DFT results

When C14H14CuN8O12 (space group P-1, triclinic) is calculated with r²SCAN+rVV10, the electron density-of-states effective mass is 12 m_e, the electron effective density of states (Nc) at 300 K is 1e+21 per cm³, the energy difference from the first conduction band to the next with the same spin is 0.39 eV, the ΔE from CBM to opposite-spin CBM is 0.42 eV, the hole DOS effective mass is 10 m_e and the VB effective density of states at 300 K is 8.5e+20 per cm³. We ran r²SCAN+rVV10 on SrMgSn2Se4 (space group P2/m) and found that its electron density-of-states effective mass is 0.35 m_e, its electron effective density of states (Nc) at 300 K is 5.2e+18 per cm³, its energy separation between the two lowest conduction bands is 1.11 eV, its hole effective mass is 0.29 m_e, its hole DOS effective mass is 0.28 m_e and its VB effective density of states at 300 K is 3.7e+18 per cm³. We ran r²SCAN+U on K3MoO4 (space group Pmn21, orthorhombic) and found that its electron density-of-states effective mass is 0.48 m_e, its electron effective density of states (Nc) at 300 K is 8.4e+18 per cm³, its energy difference from the first conduction band to the next with the same spin is 0.99 eV, its ΔE from CBM to opposite-spin CBM is 0.23 eV, its hole effective mass is 13 m_e and its hole DOS effective mass is 9.8 m_e. When LiInPaCl6 (space group P-31c) is calculated with r²SCAN+rVV10, the electron density-of-states effective mass is 19 m_e, the electron effective density of states (Nc) at 300 K is 2.1e+21 per cm³, the energy difference from the first conduction band to the next with the same spin is 0.00 eV, the ΔE from CBM to opposite-spin CBM is 0.34 eV, the hole DOS effective mass is 21 m_e and the VB effective density of states at 300 K is 2.4e+21 per cm³. We ran r²SCAN on NaRuO3 (space group R-3, rhombohedral) and found that its electron density-of-states effective mass is 17 m_e, its electron effective density of states (Nc) at 300 K is 1.7e+21 per cm³, its energy difference from the first conduction band to the next with the same spin is 0.02 eV, its hole effective mass is 1.6 m_e, its hole DOS effective mass is 4.6 m_e and its VB effective density of states at 300 K is 2.5e+20 per cm³. When FrCdCmSe3 (space group Cmcm, orthorhombic) is calculated with r²SCAN+rVV10, the electron density-of-states effective mass is 0.28 m_e, the electron effective density of states (Nc) at 300 K is 3.7e+18 per cm³, the energy difference from the first conduction band to the next with the same spin is 0.15 eV, the hole effective mass is 1.3 m_e, the hole DOS effective mass is 2.0 m_e and the VB effective density of states at 300 K is 6.9e+19 per cm³. We ran r²SCAN+rVV10 on C18H13BF2N2O3 (space group P-1, triclinic) and found that its electron density-of-states effective mass is 10 m_e, its electron effective density of states (Nc) at 300 K is 8.4e+20 per cm³, its energy separation between the two lowest conduction bands is 0.00 eV, its hole effective mass is 7.9 m_e, its hole DOS effective mass is 9.1 m_e and its VB effective density of states at 300 K is 6.9e+20 per cm³. We ran r²SCAN+U on Sr3Cr2TiO9 (space group C2, monoclinic) and found that its electron density-of-states effective mass is 18 m_e, its electron effective density of states (Nc) at 300 K is 1.9e+21 per cm³, its energy difference from the first conduction band to the next with the same spin is 0.00 eV, its hole effective mass is 4.2 m_e, its hole DOS effective mass is 8.0 m_e and its VB effective density of states at 300 K is 5.7e+20 per cm³. We ran r²SCAN on Ba3CdGe2O8 (space group P-3m1, trigonal) and found that its electron density-of-states effective mass is 0.38 m_e, its electron effective density of states (Nc) at 300 K is 5.9e+18 per cm³, its energy separation between the two lowest conduction bands is 1.80 eV, its hole effective mass is 2.9 m_e, its hole DOS effective mass is 12 m_e and its VB effective density of states at 300 K is 1e+21 per cm³. We ran r²SCAN on Na2MnZr2S6 (space group C2/m, monoclinic) and found that its electron density-of-states effective mass is 1.7 m_e, its electron effective density of states (Nc) at 300 K is 5.7e+19 per cm³, its energy difference from the first conduction band to the next with the same spin is 0.00 eV, its hole effective mass is 4.7 m_e, its hole DOS effective mass is 6.0 m_e and its VB effective density of states at 300 K is 3.6e+20 per cm³. We ran r²SCAN+U on Cs4U3Si4O17 (space group Cm, monoclinic) and found that its electron density-of-states effective mass is 2.7 m_e, its electron effective density of states (Nc) at 300 K is 1.1e+20 per cm³, its energy difference from the first conduction band to the next with the same spin is 0.15 eV, its ΔE from CBM to opposite-spin CBM is 0.37 eV, its hole DOS effective mass is 12 m_e and its VB effective density of states at 300 K is 9.8e+20 per cm³. We ran r²SCAN on Tl2PO3 (space group Pbca, orthorhombic) and found that its electron density-of-states effective mass is 1.7 m_e, its electron effective density of states (Nc) at 300 K is 5.8e+19 per cm³, its energy separation between the two lowest conduction bands is 0.00 eV, its hole effective mass is 1.9 m_e, its hole DOS effective mass is 3.3 m_e and its VB effective density of states at 300 K is 1.5e+20 per cm³.